Calculated properties

The reaction OH* + AcOH → OAc* + H2O (AcOH = acetic acid) on methylated amorphous SiO2 (a model of SiOCH), with 2.8 Si-CH3 and 1.4 OH per nm² (1.45 nm² cell) was studied in rev-vdW-DF2//r2SCAN+rVV10 (remark: r2SCAN+rVV10 missed its lab check on barriers; a lower, reacted state exists; one patch of a glass that a learned potential made; the slab may have a lower form), where its activation energy E$_{a}$ referenced to the adsorbed state equals 0.84 eV.

Within HSE06-D3(BJ)//r2SCAN+rVV10, the reaction NH2* + aniline → NHPh* + NH3 (surface group's replacement) on Si(100)-2×1 surface with one NH$_{2}$ and one H per dimer and all NH$_{2}$ groups aligned on one side of the row (1.18 nm² cell) (remark: not checked against measurements) is found to have a forward barrier from the adsorbed state of 1.45 eV, a TS energy relative to isolated reactants of 0.76 eV, an E$_{a}$,rev (from adsorbed products) of 1.40 eV and a maximum rise in energy from any state to a later one on the full reaction and desorption profile of 1.45 eV.